Calculated properties

With HSE06, we obtain for a Ga dangling bond with As, As, O back bonds plus an extra S, near the interface of Al2O3 and cation-terminated In0.5Ga0.5As(001) (0.4 Å below interface 1 on the In0.5Ga0.5As side, top Al2O3/cation-terminated In0.5Ga0.5As(001) interface) (remark: one site in one model; the site was built around H, so may be tight; a lower structure may be missing; the passivant also bonds to other atoms; not checked against measurements) an energy released on binding a free S atom, with the defect in charge state +1 both before and after of 3.39 eV, an energy released on binding a free S atom, with the defect in charge state 0 both before and after of 3.35 eV, an energy released on binding a free S atom, with the defect in charge state -1 both before and after of 4.44 eV, a binding energy relative to an isolated S atom (positive if bound) with the Fermi level at the valence band maximum of In0.5Ga0.5As of 3.39 eV, an Eb vs. free S atom (EF = Ev + Eg/2 in In0.5Ga0.5As, > 0 if bound) of 3.39 eV and an E_bind(S) (isolated-atom reference, exothermic positive, EF = E_CBM of In0.5Ga0.5As) of 3.69 eV. With HSE06, we obtain for an O vacancy with added S near the HfO2/Si(001) interface (0.3 Å inside the amorphous HfO2 layer from interface 1, the top (001) Si face) (remark: one site in one model; a lower structure may be missing; includes a wider rearrangement of the stack; not checked against measurements) an energy released on binding a free S atom, with the defect in charge state +2 both before and after of 6.18 eV. Calculations on missing O atom with S added, near the boundary of amorphous HfO2 on amorphous In2O3 (in the amorphous HfO2, 1.0 Å away from interface 1) with HSE06 (remark: one site in one model; a lower structure may be missing; includes a wider rearrangement of the stack; its depth differs with its charge; not checked against measurements) yield a dissociation energy for release of a free S atom, EF = E_VBM of a-In2O3 of 8.03 eV and a binding energy Eb referenced to an isolated S atom, positive for a bound state, for the Fermi level at the middle of the amorphous In2O3 band gap of 3.96 eV. With HISS, we obtain for a Si dangling bond (backed by three N) with added S near the interface of Si3N4 on the polar faces of GaN (1.0 Å into the amorphous Si3N4 from interface 2, the N face, (000-1), of GaN against Si3N4) (remark: one site in one model; the site was built around H, so may be tight; a lower structure may be missing; the passivant also bonds to other atoms; its rebonding leaves an atom further out short of a bond; not checked against measurements) an energy released on binding a free S atom, with the defect in charge state +1 both before and after of 2.76 eV, a binding energy relative to an isolated S atom (positive if bound) with the Fermi level at the valence band maximum of GaN of 2.76 eV and an Eb vs. free S atom (EF = Ev + Eg/2 in GaN, > 0 if bound) of 2.76 eV.